{"formula": "ZrSi2N4", "sg": "Fd-3m", "xc": "GFN1-xTB (tight binding)", "cell volume per atom [Å³/atom]": 10}
{"formula": "In2Ga2SbP3", "sg": "R3m", "xc": "DFT-PBE", "cell volume per atom [Å³/atom]": 26}
{"formula": "TiZrHfN₃", "sg": "Fmm2", "xc": "DFT-r2SCAN", "cell volume per atom [Å³/atom]": 11}
{"formula": "Ga5InP5As", "sg": "P1", "xc": "GFN1-xTB (tight binding)", "cell volume per atom [Å³/atom]": 24}